compound & case & theory & remark & E_ZPE(TS) − E_ZPE(initial state) [eV] & zero-point energy correction to the reaction energy to the separated products [eV] \\
\hline
amorphous SiO2 with 4.1 OH groups per square nanometer & reaction O-H* + O-Mn(C5H5)* → (O)2Mn* + CpH (later ligand exchange; following O-H* + MnCp2 → O-Mn(C5H5)* + CpH; the grafted Mn is bonded to one O and one OH of the surface), lateral cell area of 1.45 nm² & r2SCAN+rVV10 & one patch of a glass that a learned potential made & -0.13 & -0.04 \\